DFT-PBEsol run on triclinic In₄S₂SeTe₃ (space group P1), (010) plane strained biaxially by -2% finished: elastic strain energy = 3.042 meV per atom, average in-plane stress (tensile positive) = -0.804 GPa
MN15-L run on Ge2Sn2SSe3 (space group Pmm2) finished: computed VBM–CBM gap = 0.00 eV
DFT-PBEsol run on rhombohedral IrLiSe₂ (space group R3̄m), (112̄0) plane strained biaxially by +3% finished: lowest zone-center optical phonon frequency (negative if imaginary) = -64.26 cm^-1
DFT (LDA) run on cubic Rh₃V (space group Pm3̄m), +1.2% strain applied along the [001] axis finished: computed VBM–CBM gap = 0.00 eV
DFT-PBEsol run on rhombohedral As₃BIn₆P₄ (space group R3m) finished: lowest zone-center optical phonon frequency (negative if imaginary) = 28.12 cm^-1
PBEsol+DMFT run on marcasite-type ruthenium diarsenide, +1% strain applied along the [001] axis finished: largest persistent d-electron local moment in the paramagnet = 0.018 Bohr magnetons, max. instantaneous d moment = 1.425 Bohr magnetons
DD-r2SCANH run on rhombohedral lithium azide (LiN₃) (space group R3̄m) finished: computed E_g (direct) = 7.569 eV
DFT-PBEsol run on Ga6P2AsSb3 (space group P3m1), +3.6% uniaxial strain along [0001], other dimensions held (remark: without LO-TO splitting) finished: highest phonon wavenumber at q = 0 (without LO–TO splitting) = 327 cm^-1